We ran r²SCAN+U on Y3CuO6 in P-1, #2 and found that its bulk elastic modulus is 151 GPa. When MnSnO4 in I41md is calculated with r2SCAN meta-GGA, the bulk elastic modulus is 222 GPa. We ran r2SCAN meta-GGA on CdSiP2 chalcopyrite and found that its bulk elastic modulus is 83 GPa. Experiment gives it a bulk modulus of 97 GPa (chalcopyrite). When Y6C3Te2 in R-3m, #166 is calculated with r2SCAN meta-GGA, the bulk elastic modulus is 77 GPa.